Computed values

Within LAK on r2SCAN geometries, an O atom (bonded to 2 Ga and 1 Zn; 2.78 Å from the defect) at an O vacancy (charge +2; the missing O was bonded to 1 Ga and 2 Zn; nearest metals Zn at 2.0 Å, Zn at 2.0 Å, Ga at 2.6 Å, Ga at 2.9 Å and In at 3.7 Å) in am-InGaZnO4 (remark: such values missed their lab check; a learned potential made the glass; includes a lasting rearrangement of the glass) is found to have a quadrupole coupling C_Q of ¹⁷O of 4.12 MHz.